Simulation summary

We ran PBEsol + defect scattering theory on interstitial N next to a vacancy of Zr in ZrSi2 (space group Cmcm) (remark: not checked against measurements) and found that its direction-averaged residual resistivity per atomic percent in the dilute limit is 76.2 μΩ cm per at.%.

When HCOOH adsorbed on Ru(0001) precovered with 2.5 acac per nm² (1.59 nm² cell, acac: acetylacetonate) is calculated with rev-vdW-DF2 (remark: this method missed its lab check on clean surfaces; the clean surface's cell may differ in width), the weakening of adsorption relative to the clean surface (positive if weaker) is 0.15 eV.

When an F atom (bonded to Si, and to Hf of the surface; one of 2 alike) of intact adsorbed SiF4 on fluorinated monoclinic HfO2(001), with 7.6 bridging F per nm² (coverage 0.95 per nm²) is calculated with r2SCAN ΔSCF on r2SCAN+rVV10 geometries (remark: not checked against measurements; one of several forms of this termination; the surface is metastable, as it has a lower form; at best metastable, as a reacted form is lower), the F 1s binding energy shift relative to F bonded to Si in gas-phase SiF4 is -3.11 eV, the F 1s BE shift, initial-state part (reference: F bonded to Si in gas-phase SiF4) is -0.85 eV and the final-state effect on the F 1s core-electron binding energy shift from F bonded to Si in gaseous SiF4 is -2.26 eV.

We ran r2SCAN meta-GGA on an H atom (of a hydroxyl; nearest O at 0.970 and 2.44 Å; its O has Ga at 1.89 Å (which has 4 O), In at 2.22 Å (6 O); H at 1.60 Å) at an O vacancy holding two H (charge +2; as one H on metal and a hydroxyl; the missing O was bonded to 1 In, 1 Ga and 1 Zn; nearest metals Zn at 1.9 Å, Ga at 1.9 Å, In at 2.3 Å, Ga at 3.3 Å and In at 3.7 Å) in amorphous oxide with a metal composition of In:Ga:Zn = 3:2:1 (remark: such values missed their lab check, which had only other elements; a learned potential made the glass) and found that its ²H quadrupole coupling constant C_Q is 0.278 MHz and its quadrupolar asymmetry parameter η_Q is 0.08.

We ran TASK on r2SCAN geometries on F-43m AlAs containing 3.4×10²⁰ cm⁻³ of Se_As defects (1.56% of As sites) (periodic dopants in the neutral charge state, lattice vectors of the r2SCAN-relaxed undoped host, spin-orbit effects omitted) (remark: not checked against measurements) and found that its band velocity renormalization v/v_undoped at the Fermi surface (corrected for Brillouin-zone folding) is 1.01, its fraction of spectral weight remaining in the unfolded band at the Fermi surface (FS) is 96 %, its Se character of the band at the Fermi surface is 2.0 % and its pre-doping band weight on the replaced atom at E_F is 0.7 %.

When a dangling bond on a Si atom back-bonded to two Si atoms and one O atom near the HfO2/SiO2/Si(001) interface (model 2) (0.5 Å into the Si from interface 1, the upper (001) face of Si against SiO2, total charge -1, reaction: Si-H + H in a bond of the channel → bare Si + H2) is calculated with HSE06 hybrid DFT (remark: one path at one site in one model; the bonds that change differ from those named; an end point may not be fully relaxed; this method missed its lab check), the energy of the transition state relative to the neutral dangling bond alone, H2 in the gas and an electron at the conduction edge of Si is 1.09 eV.

We ran HSE06 on r2SCAN geometries on germanium on the silicon sublattice at the Si core of a basal 90° Shockley partial in SiC (silicon carbide) (space group P63mc, hexagonal) (4H polytype, Burgers vector 1/3⟨1-100⟩, line along ⟨11-20⟩, glide plane (0001), core structure: glide set, with the single-period reconstruction, one defect per 12.3 Å of line) (remark: not checked against measurements) and found that its lowest-formation-energy charge state in the dislocation core, E_F at midgap is 0.00 e and its most stable charge state in the bulk with the Fermi level at mid-gap is 0.00 e.

We ran r2SCAN meta-GGA on Si on Ga's site with added H near the interface of Si3N4 on the polar faces of GaN (0.8 Å into the GaN from interface 1, the Ga face, (0001), of GaN against Si3N4) (remark: one site in one model; one charge is only metastable; its depth differs with its charge; the same calculation in HSE06 missed its lab check) and found that its ε(+2/+1) − E_VBM, GaN is 3.29 eV.

When H_i close to the Ge(001)–GeO2 boundary (0.1 Å into the Ge from interface 2, bonded to 1 O at charge +1, bonded to 1 O at charge -1) is calculated with HSE06 hybrid DFT (remark: one site in one model; a metastable level; the H stays a proton, with its electrons on the stack's own atoms; this method missed its lab check), the defect level for the vertical transition from charge 0 to -1, measured from the germanium valence band edge is 0.67 eV, the ionic relaxation energy in charge state -1 after a vertical transition from charge state 0 is 0.52 eV and the mass-weighted distortion ΔQ (0/-1) is 7.2 amu^½ Å.

We ran r2SCAN meta-GGA on a Zn atom (bonded to 4 O; 3.54 Å from the defect) at interstitial H (charge -1; as a hydroxyl; nearest metals Zn at 2.4 Å, Zn at 2.5 Å, In at 2.7 Å, In at 2.9 Å and In at 3.0 Å) in amorphous oxide with a metal composition of In:Ga:Zn = 2:1:2 (remark: such values missed their lab check; a learned potential made the glass; it may ionize in a larger cell; metals trap two of the electrons, and in HSE06 such forms are almost never as stable as charge +1; includes a lasting rearrangement of the glass) and found that its C_Q(⁶⁷Zn) is 21.5 MHz and its quadrupolar asymmetry parameter η_Q is 0.43.

When BF3 adsorption on fluorinated rutile-phase SnO2(110) (4.7 F_t and 4.7 F_br per nm²) (undissociated, 0.78 molecules/nm²) is calculated with r2SCAN+rVV10, the net charge of the adsorbed species by Bader partitioning is -0.01 e and the shift in the local vacuum level above the surface upon adsorption is 0.10 eV.

We ran binary-encounter-Bethe (BEB) theory on G0W0 levels//ωB97X-D3(BJ) on gaseous HfH4 (name: hafnium tetrahydride) (remark: not checked against measurements) and found that its total electron ionization cross section at 12 eV is 0.323 Å², its total electron ionization cross section at 15 eV is 1.75 Å², its total electron ionization cross section at 20 eV is 3.72 Å², its total electron ionization cross section at 30 eV is 5.77 Å², its total electron ionization cross section at 50 eV is 6.85 Å² and its total electron ionization cross section at 70 eV is 6.86 Å².

When a freestanding [110]-oriented nanowire, 0.46 nm in diameter, of Ni (nickel) (space group Fm-3m, cubic) (4 atoms per unit cell) is calculated with r2SCAN on rescaled PBEsol geometries, the g(E_F), electronic density of states per atom at the Fermi level is 0.385 states/(eV atom).

We ran r2SCAN+rVV10 on the reaction GeH3SiH3(g) + H* → SiH3* + GeH4(g) (exchange with a surface group; the molecule's Si atom gives one of its own H atoms to the leaving group, and takes the surface's) at a surface Si atom on H-covered Si(111) (1.15 nm² cell) and found that its ΔZPE (adsorbed reactants → transition state) is -0.05 eV, its ΔZPE‡ relative to the separated reactants is -0.04 eV, its ZPE correction to E_ads (before reaction) is 0.01 eV and its ZPE correction to the reaction energy from separated reactants to separated products is -0.02 eV.

When an O atom (bonded to 3 In and 1 Ga; 3.12 Å from the defect) at interstitial H (charge +1; as a hydroxyl; nearest metals In at 2.6 Å, Zn at 2.7 Å, In at 2.8 Å, In at 2.8 Å and Ga at 2.9 Å) in amorphous In-Ga-Zn oxide (In:Ga:Zn = 5:1:6) is calculated with r2SCAN meta-GGA (remark: not checked against measurements; a learned potential made the glass; without the cell's charged background, about 0.2 eV higher per unit of positive charge; with the core hole its sign may differ), the initial-state chemical shift of the O 1s binding energy from its mean in the defect-free film is 0.42 eV and the initial-state chemical shift of the O 1s XPS binding energy from the same atom's defect-free value is 0.06 eV.

When the surface reaction CHCO_ads → CH_ads + CO_ads at the Al/Ru-terminated (110) surface of RuAl is calculated with optB88-vdW//rev-vdW-DF2 (remark: the same calculation in rev-vdW-DF2 missed its lab check), the energy barrier for the surface reaction from the adsorbed initial state is 0.41 eV.